Calculated properties

Formula; Symmetry; Case; Method; Result
BaGd2S3; C2/m; on the lattice of BaGd2Se3; PBEsol; "D(E) averaged from about 0.4 eV below to about 0.4 eV above EF 2.016 states/eV per atom; largest single-site spin moment (m_max) 6.873 μB"
PtTiNb₂S₈; P3m1, no. 156; under 1.5 GPa; rev-vdW-DF2; D(E) averaged from about 0.4 eV below to about 0.4 eV above EF 0.385 states/eV per atom
CoPtNi₃Al₅; P4mm, no. 99; ordering with P4mm symmetry, 18% of pairs unlike; PBEsol; D(E) averaged from about 0.4 eV below to about 0.4 eV above EF 0.465 states/eV per atom
Ta₁₂RhAuSb₂; Pmm2, no. 25; (001)-plane biaxial strain: -0.8%; MS-B86bl; D(E) averaged from about 0.4 eV below to about 0.4 eV above EF 0.801 states/eV per atom
MgY₅Mn₃Ni₃; Imm2, no. 44; cell parameters taken from MgSc₅Mn₃Ni₃; PBEsol; "D(E) averaged from about 0.4 eV below to about 0.4 eV above EF 1.155 states/eV per atom; spin polarization ratio near the Fermi energy -54.34 %; largest single-site spin moment (m_max) 2.557 μB"
Au6Pd2Sn3Sb; Pmm2; on the lattice of Ni6Pd2Sn3Sb; LDA; D(E) averaged from about 0.4 eV below to about 0.4 eV above EF 0.349 states/eV per atom
Ba₂Nb₅O₉; P4/mmm, no. 123; (100)-plane biaxial strain: +2.25%; BLYP; D(E) averaged from about 0.4 eV below to about 0.4 eV above EF 0.218 states/eV per atom
TiV₃Mo₈; P-4m2, no. 115; -; r2SCAN; "D(E) averaged from about 0.4 eV below to about 0.4 eV above EF 0.931 states/eV per atom; spin polarization ratio near the Fermi energy 31.24 %; largest single-site spin moment (m_max) 1.261 μB"